Computed values

Compound; Space group; System; Theory; Remark; Work function [eV]
ZrTi2N3; Immm; (010) surface, 6.5 Å film; DFT (PBEsol); -; 2.72
tantalum(IV) carbide; -; (001)-oriented film, approx. thickness 11 Å, Nb instead of the outermost Ta; PBE+SOC; -; 3.61
LaCI; -; neutral vacancy on the I sublattice (V_I) in a sheet, 24-site supercell; DFT (PBEsol); doubtful; 4.14
Sc₂BC₂; -; (110)-oriented film, approx. thickness 9 Å, Ga instead of the outermost Sc; DFT (PBE); -; 4.87